Calculated properties

Q: What does GGA-PBEsol give for an interstitial Ta atom in AlN (aluminum nitride) (charge state +5)?
A: The distance from Ta to N (the 3 nearest N) is 1.96 Å, the stretching force constant between Ta and N (the 3 nearest N) is 14.7 eV/Å², the distance from Ta to N (the 4th to 6th nearest N) is 2.35 Å and the stretching force constant between Ta and N (the 4th to 6th nearest N) is -1.4 eV/Å².

Task: estimate the r²SCAN result for a Ta atom occupying a B lattice site in zinc-blende boron nitride (charge state +2).
Answer: distance from Ta to N (the 4 nearest N) 1.86 Å and stretching force constant between Ta and N (the 4 nearest N) 34.3 eV/Å²